Li2TlCl3 (Immm)
functional: r2SCAN+SOC
formation energy from the elements: -1.73 eV/atom